formula  space group  method  remark  magnetization M [μ_B/atom]
tetragonal Zn$_3$Sr$_2$As$_2$O$_2$  No. 139  hybrid DFT (HSE06)  -  0.00
Ta11VN12  R32  DFT (r2SCAN)  -  0.00
tetragonal Ca$_2$SrF$_6$  No. 139  DFT (r2SCAN)  -  0.00
BGO (BGO)  -  DFT (r2SCAN)  -  0.00
monoclinic Ti$_5$Na$_4$O$_{12}$  No. 12  DFT (r2SCAN)  -  0.00
tetragonal Pd$_5$TbSb  No. 123  DFT (r2SCAN)  4f moments left out  0.00
triclinic SnTi$_7$O$_{16}$  No. 1  r2SCANh  -  0.00
orthorhombic indium sesquioxide (In$_2$O$_3$)  No. 60  hybrid DFT (HSE06)  -  0.00
tetragonal InHg$_2$CuSe$_4$  No. 121  hybrid DFT (HSE06)  -  0.00
orthorhombic CdAsP  No. 24  r2SCAN+rVV10  -  0.00
cubic CuRuHf$_4$  No. 216  DFT (r2SCAN)  -  0.06
ilmenite-type VCuO$_3$  No. 148  r2SCAN+U  -  0.00
HfW15C16  Fmm2  DFT (r2SCAN)  -  0.00
tetragonal Ga$_5$CuTe$_8$  No. 111  hybrid DFT (HSE06)  -  0.00
monoclinic AlK$_3$O$_3$  No. 12  HSEsol  -  0.00
rhombohedral Sn$_{15}$HfTe$_{16}$  No. 166  r2SCAN+rVV10  -  0.00
tetragonal AlCuGeTe$_4$  No. 82  HSE06+D3  -  0.00
orthorhombic Ni$_3$La$_2$  No. 64  r2SCAN+rVV10  -  0.00
rhombohedral Ir$_2$Ca$_3$O$_9$  No. 167  DFT (r2SCAN)  -  0.00
2H-copper(I) aluminate  -  DFT (r2SCAN)  -  0.00
orthorhombic Bi$_2$Te$_2$S  No. 62  r2SCAN+rVV10  -  0.00
rhombohedral Al$_4$Co$_2$Tc  No. 166  DFT (r2SCAN)  -  0.00
rhombohedral Bi$_2$ThGd  No. 166  DFT (r2SCAN)  -  0.00
tetragonal Zn$_3$Tb$_2$Ca  No. 123  r2SCAN+rVV10  4f moments left out  0.00
orthorhombic SbAsS$_3$  No. 62  HSE06+D3  -  0.00
Sc(SH)S  Cmc21  vdW-DF3-opt2  -  0.00
tetragonal NiTa$_4$Ge  No. 124  DFT (r2SCAN)  -  0.00
monoclinic V$_3$BaO$_8$  No. 11  r2SCAN+U+rVV10  -  0.00
Fe3Co6NiGa2  P-3m1  DFT (r2SCAN)  -  1.51
MgZr4N5  I4/m  DFT (PBEsol)  -  0.00
monoclinic Hf$_6$CN$_5$  No. 12  DFT (r2SCAN)  -  0.00
trigonal Sn$_3$Pd$_7$Mn$_2$  No. 164  DFT (r2SCAN)  the magnetic order is undecided  0.74